DFT results

DFT (LDA) run on SiGe (Pmma), biaxial ε∥ = +3%, (010) plane finished: lowest optical phonon at the zone centre (negative if imaginary) = 108.0 cm⁻¹
r2SCAN+rVV10 run on NbZrN2 (P3m1), under +1.5% shear between [0001] and [1-100] finished: density of states within about 0.2 eV of the Fermi level = 0.655 states/eV per atom, mean Fermi velocity = 3.046 10⁵ m/s
HSE06@PBE run on thortveitite-type Mg2As2O7 finished: computed smallest direct gap = 4.928 eV
DFT (LDA) run on BaSnO2 (P4mm) finished: formation energy = -2.18 eV per atom
DFT-PBEsol run on CdPb3SeTe3 (P4/mmm), same cell size and shape as CdHg3SeTe3 finished: mean distance to the nearest neighbour = 2.959 Å, mean distance from the Pb site to its 6 nearest neighbours = 2.966 Å
DFT-PBEsol run on SnGe3Si2N8 (Pm) finished: shortest distance from N to its first shell of neighbours = 1.706 Å, longest distance from N to its first shell of neighbours = 2.008 Å
rigid-ion Morse (force field) run on SnGeO4 (P2/c), -1% biaxial strain in the (001) plane finished: volume = 10.4 Å³ per atom
DFT-r2SCAN run on marcasite FeS2, under biaxial strain of +3% in the (001) plane, other dimensions fixed finished: computed smallest direct gap = 1.450 eV
PET-MAD-S 1.6 (machine-learned potential) run on Al2NAs (P3m1) finished: volume = 15.9 Å³ per atom
DFT-r2SCAN run on TiWO5 (I4mm), at a pressure of 16 GPa finished: volume = 15.3 Å³ per atom
rev-vdW-DF2 run on WMoSe2Te2 (P3m1), biaxial ε∥ = -1.5%, (0001) plane finished: volume = 22.4 Å³ per atom
PBE+D3(BJ) run on Ag2CuSn (Pmm2), biaxial ε∥ = +3%, (010) plane finished: density of states within about 0.2 eV of the Fermi level = 0.295 states/eV per atom